First-principles data

Al4V4Nb3Ta (space group Pmm2, no. 25) by r2SCAN meta-GGA → average nearest-neighbor distance around Nb (CN = 16) 3.018 angstrom